formula; space group; system; method; result
Cs2Sb4O11; C2/m; -; r²SCAN; maximum directional lattice thermal conductivity at 300 K from the Boltzmann transport equation with r2SCAN 2.91 W/(m·K)
Sr4CaO5; R-3m; temperature: 300; r²SCAN; "maximum directional lattice thermal conductivity at 300 K from the Boltzmann transport equation with r2SCAN 7.55 W/(m·K); directionally averaged lattice thermal conductivity κl at 300 K for a monoisotopic composition (Peierls–Boltzmann equation, r2SCAN) 7.32 W/(m·K); r2SCAN BTE 4ph share of heat-carrying phonon scattering at T = 300 K 8.1 %; thermal-conductivity-weighted median phonon mean free path at 300 K from r2SCAN BTE calculations 45.0 nm; lattice thermal conductivity along the a axis at 300 K from the Boltzmann transport equation with r2SCAN 7.55 W/(m·K); κL along b at 300 K (r2SCAN, phonon BTE) 7.55 W/(m·K)"
Sn₃BaO₄; P6̄2c; -; r²SCAN; maximum directional lattice thermal conductivity at 300 K from the Boltzmann transport equation with r2SCAN 6.92 W/(m·K)
clinoenstatite-type MgGeO₃; -; -; r²SCAN; maximum directional lattice thermal conductivity at 300 K from the Boltzmann transport equation with r2SCAN 18.05 W/(m·K)
ZrCa₂O₄; Pbam; -; r²SCAN; maximum directional lattice thermal conductivity at 300 K from the Boltzmann transport equation with r2SCAN 13.33 W/(m·K)
InBiBa₂Se₅; Cmc2₁; -; r²SCAN; maximum directional lattice thermal conductivity at 300 K from the Boltzmann transport equation with r2SCAN 1.81 W/(m·K)
MoN₂; P6̄m2; -; r²SCAN; "maximum directional lattice thermal conductivity at 300 K from the Boltzmann transport equation with r2SCAN 181.15 W/(m·K); r2SCAN isotope effect P = (κ_pure − κ_nat)/κ_nat on the lattice thermal conductivity at 300 K 36.9 %"
wurtzite ZnSe; P63mc; -; r²SCAN; maximum directional lattice thermal conductivity at 300 K from the Boltzmann transport equation with r2SCAN 17.57 W/(m·K)